DFT results

When monoclinic HgZn3Se2Te2 in Pm, #6 is calculated with HSE, the ΔHf is -0.61 eV atom⁻¹.
We ran r²SCAN on hexagonal NbCuAl in P63/mmc, #194 and found that its ΔHf is -0.22 eV atom⁻¹.
When orthorhombic MgHgBeS3 in Imm2, #44 is calculated with GGA-PBEsol, the ΔHf is -0.83 eV atom⁻¹.
When trigonal SrAs2O6 in P-31m, #162 is calculated with HSE (remark: doubtful: it includes the strain energy of another functional's geometry), the ΔHf is -1.83 eV atom⁻¹.
When rhombohedral In3AlP4 in R3m, #160 is calculated with r²SCAN, the ΔHf is -0.45 eV atom⁻¹.
When tetragonal In2AlGaS4 in I-42m, #121 is calculated with HSE, the ΔHf is -0.74 eV atom⁻¹.
We ran GGA-PBEsol on orthorhombic La2Al3C in Imm2, #44 and found that its ΔHf is -0.16 eV atom⁻¹.
When Nb2PdSi2 in Immm is calculated with r²SCAN, the ΔHf is -0.70 eV atom⁻¹.